Calculated properties

stillwellite-type BaBPO$_5$ was studied in r2SCAN, where its u$_{rms}$,∥c(Ba, 298 K) equals 0.081 Å, its rms thermal displacement of Ba atoms normal to the c axis at 298 K equals 0.087 Å, its u$_{rms}$,∥c(B, 298 K) equals 0.070 Å, its rms thermal displacement of B atoms normal to the c axis at 298 K equals 0.081 Å, its u$_{rms}$,∥c(P, 298 K) equals 0.068 Å and its rms thermal displacement of P atoms normal to the c axis at 298 K equals 0.077 Å.